Formula, Space group, Method, Remark, Maximum local magnetic moment [μ_B], net magnetization [T], E(lowest non-FM order) − E(FM) [meV per magnetic atom]
Mn2O5As, C2/c, r2SCAN+U, the magnetic order is undecided, 4.20, 0.00, -16.7